Simulation summary

Within revTPSS, Mn<sub>4</sub>NiCo<sub>3</sub> [Im-3m] (remark: doubtful: it includes the strain energy of another functional's geometry) is found to have a mixing energy relative to NiMn and CoMn in the Pm-3m structure of -1.147 meV atom⁻¹.